Relaxed structures from a DFT study of these cases:
- an O vacancy with 2 N in place of 2 O beside it near the interface of Al2O3 on cation-terminated In0.5Ga0.5As(001)
- an O vacancy near the interface of Al2O3 on cation-terminated In0.5Ga0.5As(001)

They can include metastable forms and reference structures, such as a clean host or a free molecule. Learned potentials proposed many of the starting structures, and made any amorphous part.

A periodic cell (Al58As48Ga28H2In28N2O95), relaxed in r2SCAN:
261
Lattice="11.849 0 0 0 11.7451 0 0.4268 0.5867 31.418" pbc="T T T"
In 6.522 5.648 0.029
In 0.489 0.094 0.12
Ga 9.07 3.117 0.068
O 7.922 10.634 0.115
Ga 2.679 3.301 0.238
In 11.423 6.636 0.291
In 6.157 0.078 0.449
Ga 2.947 9.177 0.895
Ga 8.995 9.302 0.857
As 4.412 4.734 1.528
As 10.282 4.695 1.639
As 7.679 1.813 1.676
As 1.734 1.675 1.847
As 1.581 7.468 1.845
As 7.575 7.481 1.758
As 10.583 10.774 1.92
As 4.482 10.632 2.026
In 0.106 3.245 3.135
In 5.98 3.291 3.109
Ga 3.159 6.091 3.216
Ga 8.945 6.081 3.249
Ga 9.078 0.385 3.264
In 6.073 8.985 3.327
Ga 3.08 0.362 3.42
In 0.147 9.123 3.359
As 4.54 1.807 4.75
As 10.395 1.855 4.74
As 1.762 4.641 4.667
As 7.601 4.645 4.717
As 10.371 7.566 4.701
As 7.72 10.553 4.676
As 4.412 7.597 4.759
As 1.767 10.56 4.82
In 0.14 0.336 6.206
In 6.128 0.273 6.188
Ga 3.132 3.231 6.204
Ga 9.022 3.255 6.218
In 0.188 6.146 6.165
In 6.076 6.161 6.214
Ga 9.064 9.08 6.181
Ga 3.123 9.1 6.266
As 1.781 1.765 7.683
As 7.708 1.755 7.679
As 4.499 4.682 7.682
As 10.431 4.701 7.669
As 1.76 7.614 7.686
As 7.696 7.638 7.67
As 10.435 10.55 7.656
As 4.524 10.567 7.684
Ga 9.082 0.274 9.127
Ga 3.158 6.162 9.138
Ga 9.095 6.184 9.147
Ga 3.162 0.297 9.158
In 0.179 3.23 9.165
In 6.136 3.248 9.162
In 0.193 9.109 9.17
In 6.117 9.106 9.174
As 10.452 1.711 10.614
As 4.567 1.752 10.613
As 1.792 4.726 10.601
As 7.741 4.728 10.638
As 4.554 7.582 10.622
As 10.442 7.648 10.647
As 1.825 10.554 10.644
As 7.724 10.585 10.616
Ga 3.209 3.273 12.013
In 0.185 0.243 12.129
In 6.183 0.325 12.133
Ga 9.107 3.209 12.071
In 0.237 6.201 12.116
Ga 3.228 9.065 12.088
Ga 9.051 9.112 12.11
In 6.196 6.215 12.179
As 1.875 1.775 13.419
As 10.494 4.662 13.508
As 7.759 1.806 13.63
As 4.588 4.675 13.551
As 1.841 7.673 13.604
As 4.693 10.456 13.552
As 10.376 10.551 13.614
As 7.749 7.725 13.698
Ga 3.239 11.98 14.765
In 0.323 3.227 14.928
Ga 9.105 6.072 14.989
Ga 3.326 6.235 15
Ga 9.16 0.392 15.138
In 6.104 3.211 15.143
In 11.939 9.033 15.064
In 6.327 9.304 15.385
As 1.715 10.726 16.221
As 2.014 4.646 16.341
As 4.612 1.417 16.395
As 10.669 1.777 16.447
As 7.694 4.767 16.519
As 10.558 7.346 16.551
As 4.617 7.676 16.624
As 7.832 11.112 17.098
Ga 3.107 2.848 17.603
Ga 2.803 9.04 17.572
Ga 9.313 3.346 17.75
In 6.822 6.869 17.935
Ga 8.887 8.536 17.907
In 0.532 0.492 18.036
In 0.542 5.966 17.98
O 1.512 7.816 18.218
N 8.973 10.347 18.381
H 10.254 4.364 18.514
O 1.588 2.258 18.598
In 5.752 12.057 18.632
O 8.37 2.116 18.681
O 4.344 3.313 18.905
O 2.3 10.061 19.151
O 3.793 0.801 19.633
O 3.477 5.893 19.599
Al 4.814 4.823 19.669
Al 1.082 8.698 19.675
N 5.266 10.238 19.71
O 0.716 4.784 19.771
O 6.178 5.996 19.777
O 11.29 9.384 19.779
Al 10.071 10.741 19.88
O 11.524 11.861 19.907
Al 1.153 3.109 20.061
Al 3.573 10.838 20.126
Al 8.241 1.791 20.336
Al 4.264 2.294 20.537
O 11.847 7.218 20.539
O 6.494 1.43 20.554
O 11.454 2.606 20.806
Al 6.527 9.933 20.879
O 9.342 0.543 21.026
Al 3.113 6.801 20.973
O 2.298 8.323 20.977
O 2.646 3.141 21.128
O 5.313 3.796 21.062
Al 0.406 5.707 21.218
O 8.586 3.301 21.347
Al 10.861 8.504 21.335
O 9.369 9.7 21.314
Al 6.151 6.758 21.38
O 7.026 8.318 21.381
Al 11.392 0.89 21.546
Al 10.31 3.407 21.924
Al 6.88 3.812 21.9
O 2.982 10.707 21.86
O 2.043 5.753 22.039
O 4.52 6.925 22.025
O 7.085 11.121 22.026
O 4.348 1.257 22.109
O 10.924 5.045 22.203
Al 6.055 0.865 22.335
O 1.208 1.071 22.312
O 6.939 5.527 22.391
O 9.811 7.468 22.425
O 12.098 9.109 22.502
Al 2.072 9.266 22.49
Al 2.772 4.162 22.572
Al 8.415 8.566 22.562
Al 2.853 0.521 22.734
Al 8.988 11.309 22.653
O 10.861 11.445 22.873
O 6.669 2.497 23.021
O 10.893 2.376 23.24
Al 10.212 6.124 23.499
O 4.115 4.722 23.558
O 1.4 3.793 23.657
O 2.837 8.128 23.662
O 8.7 9.885 23.745
O 8.798 0.985 23.806
Al 0.917 2.072 23.782
Al 3.746 6.577 23.753
Al 11.744 10.264 23.823
O 7.566 7.695 23.918
Al 7.204 6.009 24.095
O 1.682 10.313 24.141
O 8.909 5.201 24.239
O 2.718 1.38 24.296
O 6.106 12.171 24.264
Al 7.316 1.677 24.415
O 11.688 6.43 24.455
O 5.227 6.75 24.723
Al 1.061 5.16 24.789
Al 10.191 1.634 24.859
Al 2.347 8.992 25.133
O 11.984 1.357 25.175
Al 4.939 4.682 25.198
O 6.717 4.701 25.172
O 2.604 5.877 25.205
Al 8.171 8.933 25.154
O 10.991 9.576 25.261
O 6.323 9.539 25.374
O 9.455 7.564 25.583
Al 8.487 4.102 25.679
Al 3.638 1.474 25.825
O 10.199 3.339 25.785
Al 11.359 7.802 25.762
Al 6.015 11.237 25.771
O 7.839 2.439 25.859
O 4.536 3.053 25.914
Al 5.366 8.146 25.873
O 3.696 8.711 26.229
O 9.68 12.215 26.236
O 0.968 4.306 26.335
O 1.212 8.293 26.262
O 4.508 11.803 26.447
O 8.555 9.69 26.738
Al 10.242 10.504 26.716
Al 0.685 1.018 26.789
O 4.469 5.361 26.892
Al 2.577 5.07 27.025
O 2.335 1.474 27.067
Al 11.357 3.637 27.113
O 11.101 6.533 27.071
Al 9.336 6.623 27.071
O 6.521 7.452 27.067
O 12.044 11.161 27.092
O 8.622 5.037 27.215
O 6.889 12.031 27.151
Al 8.393 1.268 27.316
Al 2.577 8.062 27.625
Al 4.804 3.652 27.707
O 11.505 2.023 27.85
O 1.885 6.416 27.986
Al 5.537 6.333 28.136
Al 7.587 8.822 28.061
O 3.055 3.771 28.192
O 10.799 9.403 28.199
Al 5.405 12.078 28.332
O 4.874 2.061 28.402
O 8.526 2.662 28.424
O 6.013 9.696 28.436
O 6.169 4.628 28.485
Al 12.074 6.169 28.469
O 8.821 7.442 28.482
O 4.126 7.537 28.454
Al 12.202 10.348 28.619
Al 3.042 1.907 28.712
Al 7.902 4.23 28.707
O 11.704 4.457 28.707
O 1.948 9.488 28.715
O 9.247 12.069 28.796
O 3.69 11.864 29.095
Al 10.662 1.271 29.254
Al 5.171 8.556 29.449
Al 9.963 8.454 29.468
O 8.416 9.505 29.523
O 6.186 7.122 29.74
O 11.404 7.16 29.694
Al 3.014 10.457 29.781
Al 8.089 11.174 29.782
O 11.781 11.676 29.76
O 6.516 12.015 29.813
O 1.686 2.075 29.889
Al 0.623 3.495 30.026
O 8.296 4.738 30.413
O 10.864 2.616 30.531
O 4.178 9.38 30.605
H 4.127 3.253 30.66
O 1.493 4.604 31.056
O 10.464 8.837 31.168
O 2.171 10.784 31.283

A periodic cell (Al58As48Ga28H2In28N2O95, charge -1, net moment 1 μB), relaxed in r2SCAN:
261
Lattice="11.849 0 0 0 11.7451 0 0.4268 0.5867 31.418" pbc="T T T"
In 6.55 5.593 0.039
In 0.455 0.102 0.07
Ga 9.107 3.106 0.106
O 7.884 10.592 0.115
Ga 2.672 3.283 0.237
In 11.455 6.589 0.3
In 6.147 0.063 0.441
Ga 8.983 9.269 0.836
Ga 2.918 9.18 0.877
As 4.396 4.717 1.517
As 7.662 1.798 1.669
As 10.272 4.69 1.665
As 7.555 7.454 1.743
As 1.695 1.652 1.827
As 1.57 7.466 1.844
As 10.555 10.762 1.891
As 4.451 10.63 2.01
In 0.071 3.205 3.13
In 5.939 3.257 3.095
Ga 9.04 0.352 3.236
Ga 3.131 6.071 3.194
Ga 8.904 6.064 3.25
In 6.023 8.951 3.284
In 0.093 9.106 3.334
Ga 3.028 0.339 3.401
As 1.716 4.622 4.631
As 7.661 10.522 4.625
As 4.482 1.783 4.729
As 10.335 1.824 4.717
As 7.544 4.621 4.699
As 4.363 7.579 4.732
As 10.317 7.553 4.686
As 1.708 10.539 4.799
In 6.066 0.225 6.14
In 0.124 6.107 6.126
Ga 8.977 9.059 6.145
In 11.916 0.303 6.183
Ga 3.062 3.209 6.168
Ga 8.951 3.215 6.189
In 6.003 6.129 6.188
Ga 3.053 9.067 6.234
As 7.625 1.711 7.637
As 1.695 1.754 7.64
As 4.409 4.659 7.645
As 10.356 4.666 7.62
As 1.679 7.581 7.641
As 7.607 7.62 7.635
As 4.454 10.536 7.637
As 10.326 10.534 7.614
Ga 8.986 0.249 9.114
Ga 3.078 0.272 9.081
In 6.024 3.187 9.101
In 11.931 3.2 9.139
Ga 3.05 6.121 9.106
Ga 9 6.142 9.079
In 11.908 9.056 9.09
In 6.006 9.061 9.151
As 7.644 4.667 10.534
As 1.687 10.535 10.494
As 4.435 1.729 10.564
As 10.35 1.699 10.598
As 1.677 4.699 10.584
As 4.424 7.537 10.588
As 10.348 7.574 10.578
As 7.616 10.543 10.584
In 11.994 0.23 12.047
Ga 3.071 3.224 12.005
Ga 8.99 3.217 12.045
Ga 2.994 9.031 11.958
Ga 8.953 9.027 12.027
In 6.066 0.312 12.072
In 6.07 6.086 12.078
In 11.954 6.151 12.119
As 4.373 10.5 13.329
As 1.705 1.79 13.45
As 10.368 10.458 13.44
As 4.434 4.645 13.517
As 10.366 4.643 13.55
As 7.615 1.834 13.559
As 7.638 7.572 13.553
As 1.665 7.681 13.58
Ga 9.095 0.292 14.826
Ga 3.073 11.986 14.78
In 5.905 9.08 14.864
Ga 3.044 6.132 14.963
In 12.043 3.261 15.052
Ga 9 6.069 15.063
In 11.744 8.981 15.131
In 5.885 3.166 15.155
As 7.662 10.537 16.103
As 1.547 10.718 16.233
As 4.684 1.161 16.369
As 10.455 1.624 16.388
As 2.035 4.494 16.423
As 7.567 4.67 16.533
As 4.472 7.626 16.5
As 10.326 7.389 16.764
Ga 2.786 9.092 17.526
Ga 9.008 3.026 17.76
In 6.696 6.865 17.85
Ga 8.629 9.072 17.8
In 0.63 6.001 17.942
In 0.374 0.505 18.075
Ga 3.393 2.042 18.135
O 1.487 7.887 18.207
In 6.653 11.662 18.234
O 1.57 2.186 18.61
O 8.074 1.688 18.72
H 9.871 3.863 18.763
O 4.52 3.27 18.964
O 2.501 10.064 19.139
N 8.466 10.3 19.23
O 3.499 5.937 19.566
O 3.752 0.936 19.669
O 0.75 4.784 19.746
Al 4.812 4.841 19.697
O 6.192 6.034 19.749
Al 1.15 8.734 19.71
N 5.545 10.491 19.656
O 11.341 9.403 19.846
O 11.504 11.862 19.984
Al 1.225 3.111 20.071
Al 10.078 10.713 20.108
Al 3.803 10.928 20.055
Al 8.254 1.753 20.465
Al 4.528 2.299 20.636
O 11.95 7.244 20.605
Al 7.058 10.051 20.566
O 11.531 2.62 20.814
O 6.528 1.842 20.891
Al 3.21 6.832 20.975
O 2.385 8.345 20.98
O 2.705 3.135 21.13
O 9.459 0.636 21.195
O 5.218 3.958 21.207
Al 0.512 5.706 21.208
O 8.664 3.307 21.347
O 7.185 8.372 21.347
Al 6.277 6.81 21.368
Al 10.973 8.51 21.431
Al 11.41 0.944 21.643
O 9.58 9.759 21.6
O 3.116 10.726 21.811
Al 10.38 3.424 21.913
Al 6.87 3.716 21.89
O 2.15 5.764 22.033
O 4.625 6.951 22.02
O 7.258 11.239 21.963
O 4.45 1.23 22.159
O 11.027 5.049 22.198
O 1.269 1.048 22.343
O 7.044 5.505 22.34
Al 6.16 0.882 22.465
Al 2.894 4.168 22.549
O 9.89 7.479 22.492
O 0.377 9.168 22.54
Al 2.202 9.309 22.48
Al 8.481 8.599 22.63
Al 2.928 0.514 22.721
Al 9.036 11.346 22.791
O 10.916 11.521 23.07
O 10.983 2.378 23.223
O 6.675 2.624 23.246
Al 10.322 6.104 23.49
O 4.173 4.757 23.606
O 1.507 3.808 23.656
Al 3.825 6.595 23.743
O 2.918 8.146 23.667
Al 1.034 2.087 23.796
O 8.821 1.073 23.895
O 7.61 7.672 23.938
O 8.659 9.922 23.859
Al 11.859 10.295 23.878
Al 7.368 5.959 24.026
O 9.03 5.172 24.234
O 1.806 10.356 24.168
O 2.808 1.395 24.294
O 6.206 12.161 24.317
O 11.769 6.427 24.471
Al 7.345 1.737 24.556
Al 10.299 1.614 24.837
Al 1.149 5.157 24.794
O 5.238 6.754 24.784
Al 2.425 8.999 25.14
O 12.084 1.409 25.202
Al 5.039 4.746 25.211
O 6.828 4.767 25.206
Al 8.186 8.9 25.212
O 2.662 5.895 25.259
O 11.06 9.565 25.277
O 6.357 9.516 25.438
O 9.501 7.556 25.615
Al 8.562 4.104 25.692
Al 3.707 1.504 25.828
O 10.245 3.308 25.77
Al 11.424 7.798 25.763
Al 6.075 11.215 25.805
O 4.627 3.079 25.922
Al 5.402 8.124 25.921
O 7.84 2.482 26.029
O 9.751 12.209 26.246
O 1.019 4.309 26.344
O 1.278 8.296 26.26
O 3.749 8.742 26.266
O 4.577 11.832 26.475
Al 10.29 10.49 26.727
Al 0.744 1.033 26.818
O 8.604 9.668 26.787
O 4.553 5.368 26.934
Al 2.641 5.09 27.028
O 2.401 1.494 27.076
Al 11.4 3.637 27.098
O 11.171 6.546 27.082
Al 9.409 6.611 27.093
O 6.588 7.445 27.11
O 12.101 11.169 27.095
O 8.75 4.997 27.248
O 6.944 12.021 27.178
Al 8.465 1.238 27.335
Al 2.619 8.075 27.632
Al 4.879 3.66 27.702
O 11.553 2.038 27.864
O 1.944 6.424 28.011
Al 7.648 8.782 28.099
O 3.122 3.788 28.197
Al 5.613 6.312 28.161
O 10.851 9.407 28.227
Al 5.433 12.107 28.325
O 4.928 2.083 28.424
O 8.808 2.618 28.52
O 6.292 4.587 28.474
Al 12.135 6.165 28.476
O 8.885 7.406 28.514
O 4.18 7.542 28.457
O 6.1 9.676 28.511
Al 12.224 10.393 28.642
Al 3.091 1.939 28.719
Al 8.03 4.178 28.719
O 11.735 4.46 28.703
O 1.974 9.509 28.718
O 9.241 11.995 28.784
O 3.731 11.883 29.105
Al 10.554 1.37 29.218
Al 10.025 8.434 29.486
Al 5.209 8.54 29.478
O 8.472 9.454 29.572
O 11.46 7.146 29.707
O 11.737 11.742 29.74
O 6.205 7.085 29.774
Al 3.048 10.47 29.77
Al 8.071 11.119 29.771
O 6.533 12.03 29.81
O 1.732 2.097 29.891
Al 0.642 3.495 30.017
O 8.342 4.706 30.433
O 10.894 2.633 30.568
O 4.192 9.379 30.611
H 4.139 3.227 30.681
O 1.498 4.613 31.057
O 10.497 8.796 31.2
O 2.162 10.793 31.252

A periodic cell (Al58As48Ga28H2In28N2O95, charge +1, net moment 1 μB), relaxed in r2SCAN:
261
Lattice="11.849 0 0 0 11.7451 0 0.4268 0.5867 31.418" pbc="T T T"
In 6.524 5.647 0.018
In 0.488 0.098 0.105
Ga 9.07 3.116 0.061
O 7.919 10.637 0.111
Ga 2.67 3.304 0.229
In 11.425 6.637 0.283
In 6.154 0.081 0.44
Ga 8.995 9.306 0.847
Ga 2.946 9.181 0.89
As 4.409 4.738 1.524
As 10.281 4.7 1.636
As 7.678 1.814 1.674
As 1.733 1.676 1.843
As 1.58 7.47 1.843
As 7.576 7.482 1.752
As 10.582 10.78 1.914
As 4.481 10.638 2.023
In 0.105 3.249 3.123
In 5.979 3.295 3.098
Ga 3.159 6.095 3.21
Ga 8.945 6.085 3.242
Ga 9.077 0.39 3.257
In 6.073 8.988 3.314
In 0.146 9.129 3.346
Ga 3.079 0.367 3.415
As 4.54 1.813 4.745
As 10.396 1.86 4.735
As 1.762 4.641 4.663
As 7.602 4.646 4.713
As 10.372 7.573 4.696
As 7.719 10.555 4.669
As 4.414 7.602 4.754
As 1.768 10.56 4.815
In 0.142 0.341 6.197
In 6.128 0.278 6.179
Ga 3.132 3.237 6.202
Ga 9.023 3.259 6.216
In 0.188 6.15 6.156
In 6.077 6.166 6.205
Ga 9.066 9.088 6.176
Ga 3.124 9.104 6.263
As 1.786 1.762 7.681
As 7.711 1.753 7.675
As 4.504 4.688 7.678
As 10.436 4.705 7.665
As 1.765 7.613 7.681
As 7.701 7.638 7.663
As 4.527 10.571 7.68
As 10.441 10.554 7.652
Ga 9.086 0.276 9.13
Ga 3.163 6.168 9.142
Ga 9.098 6.189 9.148
Ga 3.166 0.3 9.166
In 0.183 3.233 9.161
In 6.139 3.25 9.159
In 0.196 9.112 9.168
In 6.122 9.109 9.169
As 10.461 1.712 10.611
As 4.577 1.752 10.615
As 1.802 4.722 10.597
As 7.746 4.727 10.632
As 4.562 7.588 10.621
As 10.451 7.649 10.645
As 1.833 10.549 10.645
As 7.733 10.579 10.614
Ga 3.218 3.277 12.025
In 0.186 0.243 12.136
In 6.192 0.322 12.14
Ga 9.113 3.213 12.076
In 0.246 6.199 12.118
Ga 3.237 9.067 12.105
Ga 9.059 9.109 12.12
In 6.206 6.218 12.182
As 1.883 1.771 13.418
As 10.505 4.658 13.507
As 7.775 1.802 13.629
As 4.603 4.677 13.553
As 1.853 7.664 13.604
As 4.707 10.453 13.56
As 10.385 10.548 13.618
As 7.755 7.724 13.702
Ga 3.252 11.987 14.776
In 0.321 3.218 14.946
Ga 9.117 6.068 14.999
Ga 3.34 6.235 15.016
In 11.948 9.025 15.074
Ga 9.171 0.394 15.156
In 6.116 3.209 15.154
In 6.339 9.306 15.408
As 1.725 10.725 16.213
As 2.025 4.638 16.338
As 4.625 1.419 16.401
As 10.695 1.753 16.47
As 7.714 4.757 16.522
As 10.58 7.33 16.556
As 4.629 7.675 16.637
As 7.835 11.112 17.103
Ga 3.111 2.843 17.614
Ga 2.811 9.046 17.585
Ga 9.328 3.331 17.774
Ga 8.932 8.533 17.922
In 0.577 5.964 17.995
In 6.846 6.874 17.956
In 0.575 0.453 18.084
O 1.516 7.827 18.217
N 8.985 10.351 18.369
H 10.256 4.349 18.541
O 1.587 2.255 18.601
O 8.364 2.101 18.679
In 5.75 12.062 18.653
O 4.346 3.315 18.906
O 2.276 10.086 19.148
O 3.788 0.806 19.63
O 3.47 5.897 19.593
Al 4.808 4.827 19.673
Al 1.07 8.7 19.679
N 5.252 10.233 19.706
O 0.714 4.783 19.773
O 6.174 6 19.777
O 11.272 9.378 19.763
Al 10.062 10.748 19.893
O 11.527 11.855 19.932
Al 1.15 3.106 20.067
Al 3.562 10.844 20.131
Al 8.233 1.788 20.34
Al 4.262 2.296 20.545
O 11.849 7.22 20.532
O 6.484 1.427 20.55
O 11.447 2.607 20.8
Al 6.5 9.929 20.894
O 9.328 0.536 21.023
Al 3.109 6.805 20.972
O 2.301 8.331 20.967
O 2.645 3.144 21.127
O 5.312 3.799 21.063
Al 0.401 5.709 21.222
O 8.58 3.299 21.343
Al 10.852 8.503 21.331
O 9.364 9.699 21.312
Al 6.147 6.758 21.385
O 7.019 8.318 21.378
Al 11.389 0.901 21.569
Al 10.305 3.409 21.922
Al 6.876 3.814 21.905
O 2.98 10.708 21.861
O 2.038 5.756 22.036
O 4.515 6.925 22.022
O 7.07 11.12 22.028
O 4.342 1.255 22.109
O 10.918 5.047 22.202
Al 6.047 0.864 22.346
O 1.21 1.075 22.316
O 6.936 5.528 22.391
O 9.807 7.468 22.42
O 12.094 9.115 22.489
Al 2.069 9.267 22.488
Al 2.767 4.166 22.573
Al 8.41 8.566 22.562
Al 2.85 0.518 22.743
Al 8.98 11.31 22.659
O 10.853 11.444 22.877
O 6.664 2.495 23.02
O 10.891 2.362 23.225
Al 10.205 6.127 23.501
O 4.112 4.723 23.557
O 1.394 3.796 23.655
O 2.832 8.127 23.658
O 8.694 9.885 23.743
O 8.789 0.988 23.805
Al 0.923 2.074 23.789
Al 3.743 6.577 23.756
Al 11.74 10.262 23.821
O 7.561 7.696 23.915
Al 7.198 6.011 24.097
O 1.678 10.312 24.135
O 8.903 5.2 24.236
O 2.716 1.381 24.3
O 6.098 12.173 24.267
Al 7.309 1.68 24.42
O 11.685 6.433 24.451
O 5.225 6.75 24.722
Al 1.057 5.164 24.791
Al 10.188 1.631 24.856
Al 2.344 8.992 25.131
O 11.981 1.362 25.175
Al 4.936 4.681 25.199
O 6.713 4.699 25.17
O 2.602 5.878 25.204
Al 8.166 8.932 25.153
O 10.987 9.574 25.257
O 6.32 9.54 25.373
O 9.451 7.562 25.577
Al 8.484 4.102 25.676
Al 3.636 1.475 25.83
O 10.197 3.338 25.776
Al 11.356 7.803 25.76
Al 6.012 11.236 25.774
O 7.834 2.441 25.864
O 4.533 3.053 25.916
Al 5.363 8.147 25.873
O 3.693 8.711 26.226
O 9.676 12.215 26.233
O 0.965 4.306 26.335
O 1.209 8.294 26.26
O 4.505 11.803 26.452
O 8.553 9.688 26.738
Al 10.238 10.504 26.714
Al 0.68 1.019 26.79
O 4.466 5.361 26.893
Al 2.574 5.07 27.026
O 2.331 1.475 27.07
Al 11.351 3.638 27.108
O 11.097 6.534 27.067
Al 9.332 6.623 27.068
O 6.519 7.452 27.067
O 12.039 11.162 27.089
O 8.622 5.034 27.212
O 6.886 12.032 27.152
Al 8.391 1.267 27.314
Al 2.574 8.063 27.623
Al 4.802 3.653 27.708
O 11.502 2.025 27.85
O 1.882 6.417 27.986
Al 5.534 6.332 28.134
Al 7.585 8.82 28.06
O 3.052 3.772 28.195
O 10.796 9.403 28.198
Al 5.399 12.079 28.328
O 4.871 2.063 28.405
O 8.54 2.66 28.429
O 6.013 9.697 28.438
O 6.17 4.627 28.484
Al 12.07 6.17 28.464
O 8.819 7.44 28.481
O 4.123 7.539 28.452
Al 12.197 10.35 28.616
Al 3.039 1.908 28.712
Al 7.904 4.228 28.702
O 11.698 4.459 28.704
O 1.943 9.489 28.714
O 9.241 12.063 28.79
O 3.685 11.867 29.098
Al 10.649 1.276 29.248
Al 5.168 8.558 29.447
Al 9.961 8.452 29.465
O 8.414 9.499 29.527
O 6.181 7.122 29.739
O 11.4 7.158 29.692
Al 3.009 10.458 29.778
Al 8.082 11.169 29.776
O 11.774 11.681 29.756
O 6.512 12.016 29.811
O 1.686 2.081 29.894
Al 0.617 3.498 30.02
O 8.294 4.738 30.412
O 10.86 2.618 30.533
O 4.176 9.382 30.605
H 4.129 3.267 30.657
O 1.481 4.606 31.06
O 10.466 8.838 31.166
O 2.167 10.785 31.283
